1. RuNi3Cu4 in Cmm2: PBEsol+DMFT largest persistent d-electron local moment in the paramagnet 0.441 μ_B, largest instantaneous d-shell magnetic moment 1.518 μ_B, quasiparticle mass enhancement factor m*/mb 1.777
2. MgMn2NP in Cmcm: PBEsol+DMFT largest persistent d-electron local moment in the paramagnet 0.670 μ_B, largest instantaneous d-shell magnetic moment 2.065 μ_B, quasiparticle mass enhancement factor m*/mb 1.749
3. WMn2 in Fd-3m: PBEsol+DMFT largest persistent d-electron local moment in the paramagnet 0.428 μ_B, largest instantaneous d-shell magnetic moment 2.029 μ_B, quasiparticle mass enhancement factor m*/mb 1.411
4. Fe3Ir3Co8 in Cmmm, uniaxial strain ε = -3% along [010]: PBEsol+DMFT largest persistent d-electron local moment in the paramagnet 1.674 μ_B, largest instantaneous d-shell magnetic moment 2.341 μ_B, quasiparticle mass enhancement factor m*/mb 2.216
5. Cs2MnF2Cl4 in I4/mmm: PBEsol+DMFT largest persistent d-electron local moment in the paramagnet 3.122 μ_B, largest instantaneous d-shell magnetic moment 3.314 μ_B
6. Rh5Co in P4/mmm, uniaxial strain ε = -1% along [001]: PBEsol+DMFT largest persistent d-electron local moment in the paramagnet 0.909 μ_B, largest instantaneous d-shell magnetic moment 1.724 μ_B, quasiparticle mass enhancement factor m*/mb 1.637
7. CoGe in P63/mmc: PBEsol+DMFT largest persistent d-electron local moment in the paramagnet 0.111 μ_B, largest instantaneous d-shell magnetic moment 1.367 μ_B, quasiparticle mass enhancement factor m*/mb 1.307
8. Mn5Ir4 in I4/mmm, at 12 GPa: PBEsol+DMFT (remark: not the ground state) largest persistent d-electron local moment in the paramagnet 1.549 μ_B, largest instantaneous d-shell magnetic moment 2.481 μ_B, quasiparticle mass enhancement factor m*/mb 2.008
9. Ru2RhCo4Ni in P4/mmm: PBEsol+DMFT largest persistent d-electron local moment in the paramagnet 0.472 μ_B, largest instantaneous d-shell magnetic moment 1.577 μ_B, quasiparticle mass enhancement factor m*/mb 1.643
10. Ag3CuCl8 in R-3m: PBEsol+DMFT largest persistent d-electron local moment in the paramagnet 0.003 μ_B, largest instantaneous d-shell magnetic moment 0.221 μ_B, quasiparticle mass enhancement factor m*/mb 1.000
11. WMnAs in P4/nmm: PBEsol+DMFT (remark: not the ground state) largest persistent d-electron local moment in the paramagnet 2.840 μ_B, largest instantaneous d-shell magnetic moment 3.168 μ_B
12. TiNb2Cd in P42/mmc: PBEsol+DMFT largest persistent d-electron local moment in the paramagnet 0.271 μ_B, largest instantaneous d-shell magnetic moment 1.785 μ_B, quasiparticle mass enhancement factor m*/mb 1.214